DFT results

According to r²SCAN molecular dynamics, the recoil ejection of MoO from the surface of O-substituted monolayer MoS₂ (0.7 O per nm² on S sites) (19.47 eV recoil along the outward surface normal applied to MoO as a unit, bridging ligands included, 5 Mo-S and 2 O-Mo surface bonds, Mo 1.63 Å beneath the topmost atom, 1.40 nm² supercell, T = 0 K, single MD trajectory) has a force pulling the MoO back (at 9.29 fs) of 13.18 eV/Å, a force pulling the MoO back (at 20.53 fs) of 10.94 eV/Å, a force pulling the MoO back (at 34.41 fs) of 0.62 eV/Å, a force pulling the MoO back (at 49.85 fs) of 0.35 eV/Å, a force pulling the MoO back (at 65.53 fs) of 0.84 eV/Å and a force pulling the MoO back (at 81.44 fs) of 1.72 eV/Å.